{"compound": "zinc-blende SiGe", "system": "Mn_{Si}, chemically ordered alloy, total spin moment of 3 μ_B in the 0 charge state and 4 μ_B in the -1 charge state", "method": "HISS", "remark": "may be a broken-symmetry spin state; such values missed their lab check", "relaxation energy in charge state 0, from the equilibrium geometry of charge state -1 [eV]": 0.11, "electron–phonon coupling strength (Huang–Rhys factor) in charge state 0, from the geometry of charge state -1": 6.8, "ħω_eff, charge state q = 0, along the 0/-1 configuration coordinate [meV]": 16, "relaxation energy in charge state -1, from the equilibrium geometry of charge state 0 [eV]": 0.11, "electron–phonon coupling strength (Huang–Rhys factor) in charge state -1, from the geometry of charge state 0": 6.7, "ħω_eff, charge state q = -1, along the 0/-1 configuration coordinate [meV]": 17}
{"compound": "low-density amorphous structure of InGaZnO4 at 4.75 grams per cubic centimetre", "system": "O atom (bonded to 2 In and 1 Zn; 3.76 Å from the defect) at an O vacancy (charge +2; the missing O was bonded to 1 In, 1 Ga and 1 Zn; nearest metals Zn at 1.7 Å, In at 2.3 Å, Ga at 2.3 Å, Ga at 3.3 Å and Zn at 3.5 Å)", "method": "LAK on r2SCAN geometries", "remark": "such values missed their lab check; a learned potential made the glass", "¹⁷O quadrupolar coupling constant C_Q [MHz]": 5.13}
{"compound": "a-In-Ga-O (cation ratio In:Ga = 1:1)", "system": "In atom (bonded to 6 O at 2.11 to 2.24 Å), quenched, defect-free, sample ID 2", "method": "LAK on r2SCAN geometries", "remark": "such values missed their lab check, which had only other elements; a learned potential made the glass", "QCC C_Q for In-115 [MHz]": -105}
{"compound": "a-In-Zn-O (cation ratio In:Zn = 5:1)", "system": "In atom (bonded to 6 O; 2.97 Å from the defect) at an O vacancy holding one H (charge +1; as H on metal; the missing O was bonded to 3 In; nearest metals In at 2.1 Å, In at 2.3 Å, In at 2.5 Å, In at 3.1 Å and In at 3.2 Å)", "method": "DFT-r2SCAN", "remark": "not checked against measurements; a learned potential made the glass; without the cell's charged background, about 0.2 eV higher per unit of positive charge; with the core hole its sign may differ", "ΔEB(In 1s, initial state) with respect to the pristine-film In average [eV]": 0.43, "initial-state contribution to the In 1s binding energy shift, referenced to the same atom with no defect present [eV]": 0.04}
{"compound": "P21/c-phase ZrO2 with 12.5% of cation sites Al, 6.25% of cation sites Ti and 3.12% of O sites vacant to compensate charge", "system": "zero external stress, random alloy modelled by one Zr26Al4Ti2O62 SQS", "method": "DFT-HSE06", "remark": "not checked against measurements", "orientationally averaged ε∞": 4.33}
{"compound": "gaseous MoO(OSiH3)F3", "method": "ωB97X-D3(BJ)", "electric dipole magnitude [D]": 2.97}
{"compound": "gaseous HfCp(OMe)⁺", "system": "doublet, cation of: (cyclopentadienyl)(methoxo)hafnium", "method": "ωB97X-D3(BJ)", "stockholder (Hirshfeld) charge on Hf [e]": 0.86, "Hirshfeld charge on the Cp ligand [e]": 0.20, "sum of Hirshfeld atomic charges over the OCH3 ligand [e]": -0.07, "Hirshfeld ρs(Hf)": 0.88, "Hirshfeld spin population on the Cp ligand": 0.11, "Hirshfeld ρ_spin(OCH₃)": 0.01}
{"compound": "free-standing HfO2 slab (parent phase: monoclinic P21/c, orientation: (111), cation layers: 5)", "system": "1×2 lateral cell, bare surfaces", "method": "r2SCAN+rVV10", "remark": "not checked against measurements; the k-mesh can miss a band edge", "VBM depth below the mean vacuum level of the two faces [eV]": 7.18, "electron affinity χ (two-surface average) [eV]": 2.63, "calculated bandgap (counting any surface states) [eV]": 4.54}